(101)-oriented alpha-cristobalite SiO2 with 4.9 Q3 Si-OH surface sites per nm², band of the bend of CH bonded to two C and Hf (the 6th highest in wavenumber of 6 such; 3 modes per cell) at the reacting site before the step O-Hf(C5H5)(NMe2)(OH)* + H2O → O-Hf(C5H5)(OH)2* + HNMe2 (earlier: HfCp(NMe2)3 binds at O-H and loses NMe2 as HNMe2, then H2O replaces the grafted group's NMe2 with OH, releasing HNMe2), lateral cell size 1.6 nm²; rev-vdW-DF2 (remark: not checked against measurements); per-cell infrared absorption intensity for light polarized normal to the surface: 17 km/mol